Simulation summary

Interstitial B in sinoite (Si2ON2) (Δμ_i = 0 for all elements, relative to the elemental phases) was studied in DFT-HSE06 (remark: a lower state may be missing; not checked against measurements), where its formation energy with Fermi level at valence band top (charge -1) equals 7.90 eV, its formation energy with Fermi level at valence band top (charge -2) equals 13.24 eV and its formation energy with Fermi level at valence band top (charge -3) equals 19.17 eV.

Within HSE06-D3(BJ)//r2SCAN+rVV10, the etch step HBr(g) → Br (on 1 Si) + H (on 1 N) (HBr splitting its H-Br bond, starting over Si and N) on β-Si3N4(10-10) surface without terminating groups (1.32 nm² slab model) is found to have a calculated gap of the thin slab with its surface states (before the step) of 2.73 eV, a highest occupied level of the slab (before the step, relative to vacuum) of -5.69 eV, a lowest unoccupied level of the slab (before the step, relative to vacuum) of -2.96 eV and a calculated gap of the thin slab with its surface states (at the transition state) of 2.76 eV.

Si dangling bond with two Si and one O back bonds near the interface of Si(001) with a HfO2/SiO2 stack (0.5 Å into the Si from interface 4, the lower (001) face of Si against SiO2, total charge +1, reaction: Si-F → bare Si + F in a nearby bond) was studied in DFT-HSE06 (remark: one path at one site in one model; not checked against measurements), where its energy of the transition state relative to the neutral passivated site alone and a hole at the valence edge of Si equals 2.77 eV and its energy of the final state relative to the neutral passivated site alone and a hole at the valence edge of Si equals 1.61 eV.

Within LAK on r2SCAN geometries, R3m-structured InGaZnO4 with 7.7×10²⁰ Sb atoms per cubic centimeter in place of 6.25% of its Zn atoms (ordered uncharged dopants of point symmetry m, crystal with separate gallium and zinc layers, r2SCAN-optimized lattice of the undoped material, spin-orbit effects ignored) (remark: the same calculation in HSE06 missed its lab check) is found to have a calculated change in the band gap (undoped host with as many electrons in jellium) of 0.010 eV, a rise of the absorption edge (undoped host with as many electrons in jellium) of 0.990 eV, an optical effective mass (undoped host with as many electrons in jellium) of 0.393 m_e and a unscreened plasma energy (undoped host with as many electrons in jellium) of 1.64 eV.

Within r2SCAN ΔSCF on r2SCAN+rVV10 geometries, a Cl atom (in Cl4Ta; bonded to Ta, and to W of the surface; one of 3 alike) of reacted TaCl5 (split into Cl4Ta (on W) and Cl (on W)) on pristine W(110) (adsorbed at an areal density of 0.88/nm²) (remark: its lab check passed, but had no case like this; other products may be lower) is found to have a core-level Cl 2p3/2 binding energy (from the Fermi level, calibrated to one measured line) of 198.94 eV.

Within r2SCAN+rVV10, a gain peak (mostly the O-H stretch of hydrogen-bonded OH bonded to Si) in the infrared difference spectrum (after less before, reacting groups only, field normal to the surface, 20 cm-1 line width) of the step Hf-O-H* + HfCl4 → Hf-O-HfCl3* + HCl (earlier: HfCl4 binds at O-H and loses Cl as HCl, then H2O replaces the grafted group's Cl with OH, releasing HCl (three times)) on α-cristobalite SiO2(101) with 4.9 single silanols per nm² (1.6 nm² cell) (remark: not checked against measurements; the product may have lower forms) is found to have an infrared intensity gained (per cell, as that of one line of the same height) of 130 km/mol.

A surface As atom (bonded to 3 Ga, and to In of the adsorbate; 0.2 Å below the adsorbate-free surface's top heavy atom) beside reacted InMe3 (split into C2H6In (on As) and CH3 (on Ga)) on clean GaAs(110) slab (adsorbed at an areal density of 0.74/nm²) was studied in r2SCAN on r2SCAN+rVV10 geometries (remark: other products may be lower), where its Bader charge of As (ground state) equals -0.78 e and its Bader charge of As (with the core hole, counting its charge) equals -0.80 e.

an isolated slab with 8 metal-atom layers built from bulk P21/c HfO2 in the (-101) orientation (each surface carrying 4 added H2O per 35 Å²) was studied in PBEsol on r2SCAN+rVV10 geometries (remark: not checked against measurements; some molecules are loosely bound and turn easily; sensitive to the arrangement of H), where its magnitude of the difference between its faces' vacuum levels equals 0.00 eV.

Within DFT-r2SCAN, an O atom (bonded to 1 In and 3 Zn; 3.74 Å from the defect) at an O vacancy holding one H (charge -1; as H on metal; the missing O was bonded to 1 In, 1 Ga and 2 Zn; nearest metals Zn at 1.6 Å, In at 2.0 Å, In at 2.2 Å, Zn at 2.3 Å and Ga at 3.0 Å) in amorphous mixed oxide of indium, gallium and zinc in the atomic proportions 4:2:3 (remark: such values missed their lab check; a learned potential made the glass; it may ionize in a larger cell; metals trap two of the electrons, and in HSE06 such forms are almost never as stable as charge +1) is found to have a quadrupole coupling C_Q of ¹⁷O of -3.32 MHz and a field-gradient asymmetry η of 0.57.

Within HSE06 at r2SCAN's lattice, a defect pair of the Si self-interstitial and a substitutional Ge impurity in Si (charge state 0, Cs symmetry) is found to have a bond length Si-Si (the shortest at the defect, 64-site cell, one k-point) of 2.305 Å.

gaseous PbO2⁺ (doublet, rearranged, cation of: lead dioxide) was studied in ωB97X-D3(BJ), where its zero-point energy equals 0.128 eV.

a 3-atom Pt cluster on bare β-Mo2N(001) (lowest flat-lying form) was studied in DFT-PBEsol (remark: the flat form isn't level), where its shortest Pt-Pt distance within the cluster equals 2.51 Å, its shortest distance to a surface Mo atom equals 2.54 Å, its net Bader charge on the cluster equals -1.69 e, its net Hirshfeld spin moment on the cluster equals 0.0 μB and its adhesion energy against the free cluster frozen in this shape (positive if bound) equals 11.67 eV.

polar orthorhombic (Pca21) Hf0.5Zr0.5O2 with Ti on 6.25% of the cation sites ((001) film at -2% biaxial strain, one quasi-random Hf15Zr15Ti2O64 cell, uniform polarization reversal through the tetragonal structure) was studied in DFT (LDA) (remark: not checked against measurements), where its switching barrier equals 60.1 meV per formula unit, its energy of the reversed state relative to the start, with the dopants left in place equals 2.5 meV per formula unit and its spontaneous polarization (half the charge switched along c) equals 63.4 μC/cm².

Within harmonic transition-state theory on optB88-vdW//rev-vdW-DF2, the reaction cyclo[CCHCHCHCH]* → CHCHCHCHC* on Rh(111) (remark: the same calculation in rev-vdW-DF2 missed its lab check on barriers) is found to have a log10 of the forward rate constant in s⁻¹ (200 °C) of 3.8, a log10 of the forward rate constant in s⁻¹ (300 °C) of 5.4, a log10 of the forward rate constant in s⁻¹ (400 °C) of 6.5 and a log10 of the backward rate constant in s⁻¹ (300 °C) of 1.0.

Within HSE06 ΔSCF on r2SCAN+rVV10 geometries, an O atom (bonded to H and C, and to Zn of the surface; donating an H bond to O) of intact adsorbed EtOH on bare amorphous InGaZnO4 (coverage 0.86 per nm²) (remark: not checked against measurements; one small patch, and a learned potential made the glass) is found to have a core-level O 1s binding-energy shift (relative to O bonded to H and C in gaseous EtOH) of 0.19 eV.

orthorhombic PtSc2 in Pnma (after r2SCAN structural relaxation, unit cell with b < a < c) was studied in r2SCAN+SOC, where its product ρλ of resistivity and mean free path (constant mean free path, along a) equals 36.7 ×10⁻¹⁶ Ω m², its product ρλ of resistivity and mean free path (constant mean free path, along b) equals 20.8 ×10⁻¹⁶ Ω m², its product ρλ of resistivity and mean free path (constant mean free path, along c) equals 28.1 ×10⁻¹⁶ Ω m² and its product ρλ of resistivity and mean free path (constant mean free path, from the conductivity's mean over directions) equals 27.0 ×10⁻¹⁶ Ω m².

HCl on Si-terminated C54 TiSi2(111) with 8.8 preadsorbed Si atoms per nm² (lateral cell area: 1.36 nm²) was studied in rev-vdW-DF2 (remark: this method missed its lab check on clean surfaces), where its adsorption energy (negative if bound) equals -0.25 eV and its change in adsorption energy from the clean surface (positive if weaker) equals -0.02 eV.

(cyclopentadienyl)tris(dimethylamido)hafnium adsorbed on a full inhibitor layer of 2,2,6,6-tetramethyl-3,5-heptanedione (enol) (bound by Hthd → C11H19O2* + ½ H2; 1.9 per nm²) on bare Ru(0001) surface (slab cell with a surface area of 1.57 nm²) was studied in transition-state theory on r2SCAN+rVV10 (remark: not checked against measurements; with estimated vibrations), where its log10 of the rate constant of molecular desorption in s⁻¹ (150 °C) equals 12.1.

the gas-phase addition of BH3 to OsO4 to form OsH(O)3(BH2O) was studied in r2SCAN-D4//ωB97X-D3(BJ) (remark: not checked against measurements; DFT didn't confirm the whole path), where its transition-state enthalpy at 298 K (relative to the separated reactants, singlet path, step 2 of 2) equals -14.3 kJ/mol.

the reaction Ru(dmbd)* → Ru(CH3C(CH2)C(CH2)CH2)* + H* on Al-terminated RuAl(100) (dmbd: 2,3-dimethylbutadiene) was studied in rev-vdW-DF2 (remark: this method puts whole depositions too far uphill), where its reaction energy (each species adsorbed separately) equals 0.44 eV.

Within transition-state theory with Eckart tunneling on PW6B95-D3(BJ)//ωB97X-D3(BJ), the gas-phase abstraction Ru(C2H5)Cp(CO)2 + CH3 → Ru(C2H4)Cp(CO)2 + CH4 (remark: not checked against measurements) is found to have a log10 of the rate constant in cm³ molecule⁻¹ s⁻¹ (100 °C, high-pressure limit) of -16.9, a log10 of the rate constant in cm³ molecule⁻¹ s⁻¹ (200 °C, high-pressure limit) of -16.2, a log10 of the rate constant in cm³ molecule⁻¹ s⁻¹ (300 °C, high-pressure limit) of -15.7 and a log10 of the rate constant in cm³ molecule⁻¹ s⁻¹ (400 °C, high-pressure limit) of -15.3.

The reaction Al* + 3 F* → Al vacancy + AlF3(g) at a top Al atom (originally bonded to 3 F and 3 O) on fluorinated α-Al2O3(0001) with 10.2 F/nm² (with surface reconstruction, 1.37 nm² surface cell) was studied in ωB97M-V//r2SCAN+rVV10 (remark: not checked against measurements; the starting site has a lower form; the surface has many rebuilt forms, and lower ones may exist), where its desorption energy of the etch product equals 4.58 eV.

Within HSE06-D3(BJ)//r2SCAN+rVV10, the reaction Al* + NH3(g) → Al(NH3)* at a top Al atom (originally bonded to 5 F) on α-AlF3(01-12) at its fivefold site (1.92 nm² cell) (remark: not checked against measurements) is found to have a reaction energy of the ligand's uptake of -2.40 eV.

Si–C bond cleavage by aqueous HF2⁻ in the low-k organosilicate cluster model Si(CH3)3-CH3 (adduct-free direct alternative to the lowest reaction path identified, at 1 M etchant with 3 more explicit waters) was studied in ωB97M-V/SMD//B3LYP-D4 (remark: this method missed its lab check), where its Gibbs energy barrier at 25 °C (largest rise from the reactants or any minimum reached first) equals 198.2 kJ/mol.